Q: What does DFT-PBE give for Li₂TaVO₆ in R3 (+2% uniaxial strain parallel to [0001])?
A: The mean transverse strain is -0.415 %.

Q: What does DFT-PBEsol give for Cs₂PtC₂ in P-3m1 (+1.5% uniaxial strain parallel to [0001])?
A: The mean transverse strain is -0.276 %.

Task: estimate the DFT-PBEsol result for SnS₂ (tin disulfide) in I4/m (+1.5% uniaxial strain parallel to [001]).
Answer: mean transverse strain -0.630 %

Q: What does DFT-PBEsol give for CdHgAsBr in R3m (-3.6% uniaxial strain parallel to [0001])?
A: The mean transverse strain is 0.747 %.

Task: estimate the DFT-PBEsol result for AlGa₃N₄ in P3m1 (-0.75% uniaxial strain parallel to [11-20]).
Answer: mean transverse strain 0.184 %

Task: estimate the DFT-PBEsol result for delafossite ScCuO₂ in R-3m (+1.2% uniaxial strain parallel to [0001]).
Answer: mean transverse strain -0.436 %

Q: What does DFT-PBEsol give for Sn₄Ge₉Si₃ in P3m1 (-1.5% uniaxial strain parallel to [0001])?
A: The mean transverse strain is 0.287 %.

Task: estimate the DFT-PBE result for Al₄ZrC₄ in P-3m1 (-1% uniaxial strain parallel to [1-100]).
Answer: mean transverse strain 0.231 %

Q: What does DFT-PBEsol give for KBe2BO3F2 in R-3c (+1.2% uniaxial strain along [0001])?
A: The mean transverse strain is -0.072 %.

Q: What does DFT-PBE give for Ga5N2P2As in R3m (-2% uniaxial strain along [0001])?
A: The mean transverse strain is 0.464 %.

Q: What does DFT-PBEsol give for Co₄Hf₄Si₇ in I4/mmm (+2% uniaxial strain parallel to [001])?
A: The mean transverse strain is -0.365 %.

Task: estimate the DFT-PBEsol result for SnSi₄Ge₅ in R3m (+0.8% uniaxial strain parallel to [0001]).
Answer: mean transverse strain -0.164 %

Task: estimate the DFT-r2SCAN result for La₂Au₂GeIn in P3m1 (+3% uniaxial strain parallel to [1-100]).
Answer: mean transverse strain -1.255 %

Task: estimate the DFT-PBEsol result for GeSi₄ in R3m (+2% uniaxial strain parallel to [0001]).
Answer: mean transverse strain -0.340 %

Task: estimate the DFT (LDA) result for ZrN in P63/mmc (+1.5% uniaxial strain along [11-20]).
Answer: mean transverse strain -0.328 %

Task: estimate the PBE+D3(BJ) result for Sn₃S₅Se in P3m1 (-1.5% uniaxial strain parallel to [0001]).
Answer: mean transverse strain 0.155 %

Task: estimate the DFT-PBEsol result for 15R-zinc sulfide (-1.2% uniaxial strain parallel to [11-20]).
Answer: mean transverse strain 0.355 %

Task: estimate the DFT-PBE result for matlockite-type SrFBr in P4/nmm (-2% uniaxial strain parallel to [110]).
Answer: mean transverse strain 1.044 %

Q: What does DFT-PBE give for wurtzite CdSe in P63mc (+0.5% uniaxial strain along [0001])?
A: The mean transverse strain is -0.150 %.

Task: estimate the DFT-PBEsol result for Al₂PAs in P3m1 (-3% uniaxial strain parallel to [0001]).
Answer: mean transverse strain 0.674 %

Q: What does PBE+D3(BJ) give for W3MoS7Se in P3m1 (-0.5% uniaxial strain along [1-100])?
A: The mean transverse strain is 0.085 %.

Q: What does PBE+D3(BJ) give for Sn₂PtSe₆ in P-3m1 (-2.4% uniaxial strain parallel to [11-20])?
A: The mean transverse strain is 0.902 %.

Q: What does DFT-PBEsol give for TaWMo₂C₄ in P-6m2 (-3% uniaxial strain parallel to [1-100])?
A: The mean transverse strain is 1.213 %.

Task: estimate the DFT-PBEsol result for Cu₂Cd₃P₁₀ in R3m (+1% uniaxial strain parallel to [1-100]).
Answer: mean transverse strain -0.261 %

Q: What does DFT-PBEsol give for In₄AlGaAs₄Sb₂ in P3m1 (-1.6% uniaxial strain parallel to [1-100])?
A: The mean transverse strain is 0.473 %.

Q: What does DFT-PBE give for ScMn6Ge6 in P6/mmm (+2% uniaxial strain along [1-100])?
A: The mean transverse strain is -0.386 %.

Q: What does DFT-PBE give for Pt₆PbSb in P4/mmm (+1.5% uniaxial strain parallel to [110])?
A: The mean transverse strain is -0.634 %.

Q: What does DFT-PBE give for TaSi7C8 in R3m (+0.8% uniaxial strain along [0001])?
A: The mean transverse strain is -0.099 %.

Task: estimate the DFT-r2SCAN result for FePdNi₂ in R3m (-3% uniaxial strain parallel to [0001]).
Answer: mean transverse strain 0.927 %

Task: estimate the DFT-r2SCAN result for Zr₂AlC MAX phase in P6₃/mmc (+0.5% uniaxial strain parallel to [0001]).
Answer: mean transverse strain -0.092 %

Task: estimate the DFT-PBEsol result for CdS in P63mc (+0.75% uniaxial strain along [0001]).
Answer: mean transverse strain -0.237 %

Q: What does DFT-PBE give for ZrMoN2 in P-6m2 (+1% uniaxial strain along [1-100])?
A: The mean transverse strain is -0.316 %.